compound, space group, theory, result
C4H6O2, Fdd2, HSE06+D3, cell volume per atom 9.1 Å^3/atom
LaWO4, C2/c, DFT-PBEsol, density of states within about 0.4 eV of the Fermi energy 0.440 states/eV per atom